HSE06 gives AlGa3GeAs2Se in #8 a heat of formation of -0.44 eV per atom.